First-principles data

| compound | space group | theory | remark | E_f [eV per atom] |
|---|---|---|---|---|
| spinel MgGa₂O₄ | No. 227 | DFT (LDA) | doubtful: it includes the strain energy of another functional's geometry | -2.48 |
| rhombohedral Pb₃SnO₆ | No. 148 | DFT-PBEsol | - | -1.20 |
| hexagonal RuRh₃ | No. 194 | SG4 | - | 0.04 |
| monoclinic InGaAlN₃ | No. 9 | DFT-PBEsol | - | -0.68 |
| orthorhombic La₄Ti₂Zn₂Bi₃AsO₄ | No. 42 | DFT-HSE06 | doubtful: it includes the strain energy of another functional's geometry | -1.81 |
| monoclinic In₆NP₃As₂ | No. 8 | MS-PBEl | doubtful: it includes the strain energy of another functional's geometry | -0.06 |
| MgCdHg2S4 | I-42m | DFT-PBEsol | - | -0.59 |
| tetragonal HfAg₈ | No. 139 | DFT-r2SCAN | - | 0.07 |